## δ′-Al₃Li, (111)-oriented surface, 16.3 Å thick film
DFT-PBE results
remark: doubtful
density of states within about 0.2 eV of the Fermi level: 0.420 states/eV per atom

## orthorhombic Pd₂GeSi in #31, (100)-oriented surface, 5.2 Å thick film
DFT-PBEsol results
density of states within about 0.2 eV of the Fermi level: 0.395 states/eV per atom

## strontium, (101̄0)-oriented film, roughly 11 Å in thickness, outermost Sr sites occupied by Mg
DFT (r2SCAN) results
density of states within about 0.2 eV of the Fermi level: 1.116 states/eV per atom

## hexagonal yttrium silver silicide (YAgSi) in #189, (101̄0)-oriented surface, 6.0 Å thick film
DFT-PBE results
density of states within about 0.2 eV of the Fermi level: 0.416 states/eV per atom

## fcc copper, (110)-oriented surface, 3.8 Å thick film
DFT-PBEsol results
density of states within about 0.2 eV of the Fermi level: 0.365 states/eV per atom

## In in I4/mmm, (001) surface, 10.8 Å film
DFT-PBE results
remark: doubtful
density of states within about 0.2 eV of the Fermi level: 0.612 states/eV per atom

## beta-MnNi, (110)-oriented surface, 10.1 Å thick film
revPBE results
density of states within about 0.2 eV of the Fermi level: 0.578 states/eV per atom
spin polarisation near the Fermi level: -31.36 %
largest spin moment on one atom: 3.861 μB

## trigonal hafnium titanium nitride (HfTi₂N₃) in #164, (101̄0)-oriented surface, 8.0 Å thick film
DFT-PBE results
density of states within about 0.2 eV of the Fermi level: 0.508 states/eV per atom

## rhombohedral W₄Re intermetallic in #166
DFT-PBE results
density of states within about 0.2 eV of the Fermi level: 0.653 states/eV per atom

## tetragonal titanium oxide (Ti₄O₅) in #87, (100)-oriented surface, 6.6 Å thick film
DFT-PBE results
density of states within about 0.2 eV of the Fermi level: 0.399 states/eV per atom

## Au, (311) film, about 12 Å thick, with Co for the outermost Au
DFT-PBEsol results
density of states within about 0.2 eV of the Fermi level: 1.000 states/eV per atom
spin polarisation near the Fermi level: -67.99 %
largest spin moment on one atom: 1.970 μB

## tetragonal WGeSi in #107
DFT (r2SCAN) results
density of states within about 0.2 eV of the Fermi level: 0.122 states/eV per atom

## tetragonal cupric oxide in #131, (101)-oriented surface, 5.1 Å thick film
DFT (LDA) results
density of states within about 0.2 eV of the Fermi level: 0.649 states/eV per atom

## trigonal GeSiCSn in #156, (112̄0)-oriented surface, 5.6 Å thick film
DFT-PBEsol results
density of states within about 0.2 eV of the Fermi level: 0.331 states/eV per atom

## Ta3CN2 in Cm, (010) surface, 4.4 Å film
DFT (r2SCAN) results
density of states within about 0.2 eV of the Fermi level: 0.799 states/eV per atom

## NiAs-type SnCu in P63/mmc, (11-20) surface, 8.2 Å film
DFT-PBEsol results
density of states within about 0.2 eV of the Fermi level: 0.442 states/eV per atom

## indium phosphide, (101̄0)-oriented film, roughly 10 angstroms thick
DFT-PBEsol results
density of states within about 0.2 eV of the Fermi level: 0.482 states/eV per atom

## orthorhombic chromium tungsten boride (CrWB₂) in #38
rVV10 results
density of states within about 0.2 eV of the Fermi level: 0.549 states/eV per atom
mean Fermi velocity: 4.280 10⁵ m/s

## trigonal IrCo₂ intermetallic in #164, (112̄0)-oriented surface, 5.3 Å thick film
DFT-PBE results
density of states within about 0.2 eV of the Fermi level: 1.374 states/eV per atom
spin polarisation near the Fermi level: -29.33 %
largest spin moment on one atom: 1.907 μB

## alpha-VSr₂O₄ in #139, (001)-oriented surface, 12.6 Å thick film
r2SCAN+rVV10 results
density of states within about 0.2 eV of the Fermi level: 0.325 states/eV per atom
spin polarisation near the Fermi level: 96.18 %
largest spin moment on one atom: 0.781 μB

## B2 FeV
DFT-PBEsol results
density of states within about 0.2 eV of the Fermi level: 1.335 states/eV per atom
mean Fermi velocity: 2.818 10⁵ m/s
spin polarisation near the Fermi level: 62.36 %
largest spin moment on one atom: 0.924 μB
lab value: ordered moment = 0.91 μB (for Fe, ordered alloy, average Fe moment)

## orthorhombic molybdenum digermanide in #62, (001)-oriented surface, 12.8 Å thick film
DFT (LDA) results
density of states within about 0.2 eV of the Fermi level: 0.373 states/eV per atom

## orthorhombic SnPbNF in #25
DFT (LDA) results
density of states within about 0.2 eV of the Fermi level: 0.212 states/eV per atom
mean Fermi velocity: 4.281 10⁵ m/s

## tetragonal yttrium copper arsenide (YCuAs₂) in #129, (100)-oriented surface, 7.7 Å thick film
DFT (r2SCAN) results
density of states within about 0.2 eV of the Fermi level: 0.301 states/eV per atom

## rhombohedral TaCu intermetallic in #166, (101̄0)-oriented surface, 4.0 Å thick film
DFT-PBE results
density of states within about 0.2 eV of the Fermi level: 0.926 states/eV per atom

## monoclinic tantalum tungsten sulfide (TaWS₄) in #8, 2D form, 2-layer-thick film
MS2 results
density of states within about 0.2 eV of the Fermi level: 0.294 states/eV per atom

## trigonal ditantalum nitride in #164
DFT (r2SCAN) results
density of states within about 0.2 eV of the Fermi level: 0.382 states/eV per atom
mean Fermi velocity: 6.617 10⁵ m/s

## trigonal yttrium scandium nitride (YSc₂N₃) in #164, (101̄0)-oriented surface, 11.3 Å thick film
DFT-PBE results
density of states within about 0.2 eV of the Fermi level: 0.309 states/eV per atom

## rhombohedral hafnium titanium hydride (HfTiH₄) in #166
DFT-PBE results
density of states within about 0.2 eV of the Fermi level: 0.384 states/eV per atom
elastic constant C11: 176.9 GPa
elastic constant C12: 143.4 GPa
elastic constant C13: 108.3 GPa
elastic constant C33: 210.6 GPa
elastic constant C44: -1.27 GPa

## orthorhombic NiSn intermetallic in #62
DFT-PBEsol results
density of states within about 0.2 eV of the Fermi level: 0.283 states/eV per atom

## D022 Pd₃Ta, (100)-oriented surface, 7.9 Å thick film
DFT-PBE results
density of states within about 0.2 eV of the Fermi level: 0.840 states/eV per atom

## MnP-type nickel monosilicide in #62, (001)-oriented surface, 8.3 Å thick film
vdW-DF-cx results
density of states within about 0.2 eV of the Fermi level: 0.496 states/eV per atom